r2SCAN meta-GGA run on La6AlSi2 (No. 71) finished: elastic modulus c44 = 28.4 GPa, elastic modulus c55 = 24.1 GPa, elastic modulus c66 = 19.8 GPa
r2SCAN meta-GGA run on SrCaN4 (C2) finished: elastic modulus c11 = 118 GPa, elastic modulus c12 = 40.0 GPa, elastic modulus c13 = 43.5 GPa, elastic modulus c22 = 120 GPa, elastic modulus c23 = 51.6 GPa, elastic modulus c33 = 109 GPa
r2SCAN meta-GGA run on Sn2AsP (No. 38) finished: elastic modulus c11 = 169 GPa, elastic modulus c12 = 43.5 GPa, elastic modulus c13 = 23.0 GPa, elastic modulus c22 = 169 GPa, elastic modulus c23 = 21.8 GPa, elastic modulus c33 = 84.3 GPa
r2SCAN meta-GGA run on V5AlC2 (Immm) finished: elastic modulus c44 = 80.2 GPa, elastic modulus c55 = 139 GPa, elastic modulus c66 = 70.7 GPa
r²SCAN+rVV10 run on Bi5S7 (No. 12) finished: elastic modulus c46 = 0.2 GPa
r2SCAN meta-GGA run on La2Nb3Si4 (P21/c) finished: elastic modulus c46 = 1.5 GPa
r2SCAN meta-GGA run on TlSbF4 (No. 14) finished: elastic modulus c44 = 6.0 GPa, elastic modulus c55 = 8.0 GPa, elastic modulus c66 = 7.0 GPa, elastic modulus c15 = -3.0 GPa, elastic modulus c25 = -5.1 GPa, elastic modulus c35 = -2.2 GPa
r2SCAN meta-GGA run on HfNb3Mn8 (No. 8) finished: elastic modulus c46 = 0.5 GPa
r2SCAN meta-GGA run on Mn3Zn11 (Immm) finished: elastic modulus c11 = 158 GPa, elastic modulus c12 = 63.3 GPa, elastic modulus c13 = 49.9 GPa, elastic modulus c22 = 135 GPa, elastic modulus c23 = 50.8 GPa, elastic modulus c33 = 174 GPa
r2SCAN meta-GGA run on Sr2Zn3GaGe4 (No. 115) finished: elastic modulus c11 = 84.0 GPa, elastic modulus c12 = 67.5 GPa, elastic modulus c13 = 34.7 GPa, elastic modulus c33 = 126 GPa, elastic modulus c44 = 46.9 GPa, elastic modulus c66 = 30.9 GPa
r2SCAN meta-GGA run on Y6P2Se3S (C2/m) finished: elastic modulus c11 = 194 GPa, elastic modulus c12 = 28.0 GPa, elastic modulus c13 = 36.0 GPa, elastic modulus c22 = 159 GPa, elastic modulus c23 = 73.2 GPa, elastic modulus c33 = 147 GPa
r2SCAN meta-GGA run on La3Pd7Au2 (No. 166) finished: elastic modulus c11 = 181 GPa, elastic modulus c12 = 107 GPa, elastic modulus c13 = 83.7 GPa, elastic modulus c33 = 193 GPa, elastic modulus c44 = 25.3 GPa, elastic modulus c14 = 10.1 GPa